rhombohedral C₂BiSbO₆ (space group R3m, #160); optPBE-vdW (remark: doubtful: the cell and its end members may not have kept one structure); ΔE_mix vs. R3̄m CBiO₃ and R3̄m CSbO₃: 0.504 meV atom⁻¹